| Formula | System | Functional | Remark | Result |
|---|---|---|---|---|
| m-HfO₂(-111) with surface hydroxyls present as bridging OH (2.3 nm⁻²) and terminal OH (2.3 nm⁻²) | reaction O-H* + MoO2Cl2 → O-MoO2Cl* + HCl at a full inhibitor layer of (dimethylamino)trimethylsilane (bound by SiMe3(NMe2) + H* → SiC3H9* + C2H7N; 3.1 per nm²), surface cell area 1.31 nm², p = 10 Pa | transition-state theory on ωB97M-V//r2SCAN+rVV10 | not checked against measurements; from a constrained structure, not a true saddle; the products lie above the transition state; with estimated vibrations | lg(k/s⁻¹) for the reaction starting from the adsorbed state, 400 °C 2.3 |
| bare (111) face of copper | reaction [C6H6N]* + Hf(OiPr)4 → OiPr* + [C6H6N]Hf(OiPr)3 (Hf(OiPr)4 = tetraisopropoxohafnium) at a full inhibitor layer of aniline (bound by aniline → C6H6N* + ½ H2; 5.4 per nm²), surface cell area 1.48 nm², p = 10 Pa | transition-state theory on rev-vdW-DF2//r2SCAN+rVV10 | not checked against measurements; a surface atom is drawn up, over an unknown barrier; an inhibitor lifts off the surface, over an unknown barrier; an unconfirmed saddle; with estimated vibrations | lg(k/s⁻¹) for the reaction starting from the adsorbed state, 250 °C -3.2 |